Calculated properties

With rigid-ion Morse (force field), we obtain for Ca3 O4 Sr1 in R$\bar{3}$m (remark: without LO-TO splitting) an ω$_{max}$(Γ) of 570 1/cm.

Calculations on Al3 Co1 in R$\bar{3}$m with PET-OMat-S (machine-learned potential) (remark: without LO-TO splitting) yield an ω$_{max}$(Γ) of 369 1/cm.

With PET-OMat-S (machine-learned potential), we obtain for Hf3 N4 Zr1 in C2/m (remark: without LO-TO splitting) an ω$_{max}$(Γ) of 504 1/cm.

With PET-OMAD-S+D3(BJ) (machine-learned potential), we obtain for potassium tetrachloroaurate(III) in I4/mcm (remark: without LO-TO splitting) an ω$_{max}$(Γ) of 348 1/cm.

With DFT (PBE), we obtain for In1 N6 Sc5 in Cmmm (remark: without LO-TO splitting) an ω$_{max}$(Γ) of 568 1/cm.

With DFT (PBE), we obtain for Ge3 La3 Sc1 in P$\bar{6}$m2 (remark: without LO-TO splitting) an ω$_{max}$(Γ) of 242 1/cm.

Calculations on HfNb2 in P-3m1 with PET-OMAD-S (machine-learned potential) (remark: without LO-TO splitting) yield an ω$_{max}$(Γ) of 179 1/cm.

With PET-OMat-S (machine-learned potential), we obtain for Ge1 Ni1 Pt1 Si1 in Pmn2$_1$ (remark: without LO-TO splitting) an ω$_{max}$(Γ) of 430 1/cm.

With DFT (PBEsol), we obtain for PbSnSSe in P3m1 (remark: without LO-TO splitting) an ω$_{max}$(Γ) of 196 1/cm.

Calculations on RuNiSi2 in P21 with MACE-MPA-0+D3(BJ) (machine-learned potential) (remark: without LO-TO splitting) yield an ω$_{max}$(Γ) of 403 1/cm.

With PET-OMat-S (machine-learned potential), we obtain for N2 Nb1 Ta1 in Pmm2 (remark: without LO-TO splitting) an ω$_{max}$(Γ) of 571 1/cm.

Calculations on C1 N2 Nb2 V1 in I4/mmm with PET-OMat-S (machine-learned potential) (remark: without LO-TO splitting) yield an ω$_{max}$(Γ) of 777 1/cm.

Calculations on TiCoNiSi6 in I4mm with DFT-LDA (remark: without LO-TO splitting) yield an ω$_{max}$(Γ) of 430 1/cm.

Calculations on Si1 W1 Zr1 in Ima2 with DFT (PBEsol) (remark: without LO-TO splitting) yield an ω$_{max}$(Γ) of 426 1/cm.

Calculations on Sc2TiSiO7 in Cm with r2SCAN meta-GGA (remark: without LO-TO splitting) yield an ω$_{max}$(Γ) of 1016 1/cm.

With SevenNet-l3i5 (machine-learned potential), we obtain for C1 Nb1 Ti1 in P3m1 (remark: without LO-TO splitting) an ω$_{max}$(Γ) of 577 1/cm.

Calculations on SnGe2Se2Te in P3m1 with MACE-MPA-0 (machine-learned potential) (remark: without LO-TO splitting) yield an ω$_{max}$(Γ) of 185 1/cm.

With DFT-LDA, we obtain for Al1 As1 Ga1 Sb1 in R3m (remark: without LO-TO splitting) an ω$_{max}$(Γ) of 329 1/cm.

Calculations on Hf1 N2 Ti3 in Amm2 with PET-MAD-S 1.6 (machine-learned potential) (remark: without LO-TO splitting) yield an ω$_{max}$(Γ) of 612 1/cm.

With PET-MAD-S 1.6 (machine-learned potential), we obtain for Cd1 Pb1 Sn1 Te3 in P3m1 (remark: without LO-TO splitting) an ω$_{max}$(Γ) of 126 1/cm.

With MACE-MPA-0+D3(BJ) (machine-learned potential), we obtain for H2 O6 V2 Zr1 in P$\bar{3}$m1 (remark: doubtful: it relaxed to a cell whose proportions differ from the given one's by over 8%; without LO-TO splitting) an ω$_{max}$(Γ) of 1847 1/cm.

With rVV10, we obtain for C in R-3m (remark: without LO-TO splitting) an ω$_{max}$(Γ) of 1563 1/cm. In experiments on C (diamond, Fd-3m), the highest zone-centre phonon is 1332 cm⁻¹ (single crystal, Raman).

With MACE-MPA-0 (machine-learned potential), we obtain for InGa2B2P5 in I-4m2 (remark: without LO-TO splitting) an ω$_{max}$(Γ) of 493 1/cm.

With DFT (PBEsol), we obtain for Ba2 Cl2 P1 Rb1 in P$\bar{6}$m2 (remark: without LO-TO splitting) an ω$_{max}$(Γ) of 249 1/cm.

With MACE-MPA-0 (machine-learned potential), we obtain for ZnTiO3 in Pna21 (remark: without LO-TO splitting) an ω$_{max}$(Γ) of 770 1/cm.

With DFT (PBEsol), we obtain for InGa2Sb3 in I-4m2 (remark: without LO-TO splitting) an ω$_{max}$(Γ) of 208 1/cm.

With MACE-MPA-0 (machine-learned potential), we obtain for Co1 Fe2 Ni1 in Pmmm (remark: without LO-TO splitting) an ω$_{max}$(Γ) of 223 1/cm.

Calculations on I1 Li1 O4 in I4$_1$/a with MACE-MPA-0+D3(BJ) (machine-learned potential) (remark: doubtful: it relaxed to a cell whose proportions differ from the given one's by over 8%; without LO-TO splitting) yield an ω$_{max}$(Γ) of 766 1/cm.

Calculations on Cd2 Se1 Te3 Zn2 in R3m with Stillinger-Weber (force field) (remark: without LO-TO splitting) yield an ω$_{max}$(Γ) of 273 1/cm.

Calculations on Al2 Ga2 N3 P1 in P3m1 with DFT (PBE) (remark: without LO-TO splitting) yield an ω$_{max}$(Γ) of 690 1/cm.

Calculations on YPtCd in I4mm with PET-OMat-S (machine-learned potential) (remark: without LO-TO splitting) yield an ω$_{max}$(Γ) of 195 1/cm.

Calculations on Ge2 Pt1 Zr1 in Pmn2$_1$ with PET-OMat-S (machine-learned potential) (remark: without LO-TO splitting) yield an ω$_{max}$(Γ) of 227 1/cm.